DFT results

At the DFT (r2SCAN) level, tetragonal ZrRh2IrB (P4/mmm, no. 123) shows a 4d-projected electron count per Zr site in the occupied bands of 2.7, an EF-referenced center of mass of the occupied Zr 4d partial DOS of -3.68 eV, a 4d-projected electron count per Rh site in the occupied bands of 8.3, an EF-referenced center of mass of the occupied Rh 4d partial DOS of -3.45 eV, a 5d-projected electron count per Ir site in the occupied bands of 8.0 and an EF-referenced center of mass of the occupied Ir 5d partial DOS of -3.81 eV.
At the r2SCAN+U+rVV10 level, tetragonal RbTl2CuCl5 (I422, no. 97) shows a 4p-projected electron count per Rb site in the occupied bands of 6.0, a DOS-weighted average of E − E_VBM over occupied Rb 4p states of -9.33 eV, a 6s-projected electron count per Tl site in the occupied bands of 1.9, a DOS-weighted average of E − E_VBM over occupied Tl 6s states of -3.12 eV, a 6p-projected electron count per Tl site in the occupied bands of 0.8 and a 3d-projected electron count per Cu site in the occupied bands of 9.4.
At the r2SCAN+rVV10 level, monoclinic Ag2Sn3Se8 (C2/m, no. 12) shows a 4d-projected electron count per Ag site in the occupied bands of 9.7, an EF-referenced center of mass of the occupied Ag 4d partial DOS of -4.01 eV, a 5s-projected electron count per Sn site in the occupied bands of 1.3, an EF-referenced center of mass of the occupied Sn 5s partial DOS of -7.81 eV, a 5p-projected electron count per Sn site in the occupied bands of 2.1 and a 4p-projected electron count per Se site in the occupied bands of 4.5.
At the DFT (r2SCAN) level, orthorhombic SrAg2In5 (Immm, no. 71) shows a 4d-projected electron count per Ag site in the occupied bands of 9.8, an EF-referenced center of mass of the occupied Ag 4d partial DOS of -5.50 eV, a 5s-projected electron count per In site in the occupied bands of 1.2, an EF-referenced center of mass of the occupied In 5s partial DOS of -5.46 eV, a 5p-projected electron count per In site in the occupied bands of 2.2 and an EF-referenced center of mass of the occupied In 5p partial DOS of -3.19 eV.
According to DFT (r2SCAN), rhombohedral Fe3CuSb12 (R-3, no. 148) has a 5p-projected electron count per Sb site in the occupied bands of 3.3 and an EF-referenced center of mass of the occupied Sb 5p partial DOS of -3.00 eV.
According to r2SCAN+rVV10, trigonal Ba2YSe3 (P-3m1, no. 164) has a 5p-projected electron count per Ba site in the occupied bands of 6.0, an EF-referenced center of mass of the occupied Ba 5p partial DOS of -14.36 eV, a 4d-projected electron count per Y site in the occupied bands of 2.0, a 4p-projected electron count per Se site in the occupied bands of 5.1 and an EF-referenced center of mass of the occupied Se 4p partial DOS of -4.01 eV.
According to r2SCAN+U, triclinic Na2Co5Mo4O16Cl4 (P-1, no. 2) has a 3p-projected electron count per Cl site in the occupied bands of 5.7 and a DOS-weighted average of E − E_VBM over occupied Cl 3p states of -1.77 eV.
According to r2SCAN+U, tetragonal Zn3MnO4 (I-42m, no. 121) has a 3d-projected electron count per Zn site in the occupied bands of 9.9, a DOS-weighted average of E − E_VBM over occupied Zn 3d states of -5.22 eV, a 3d-projected electron count per Mn site in the occupied bands of 5.2, a DOS-weighted average of E − E_VBM over occupied Mn 3d states of -2.24 eV, a 2p-projected electron count per O site in the occupied bands of 5.4 and a DOS-weighted average of E − E_VBM over occupied O 2p states of -3.63 eV.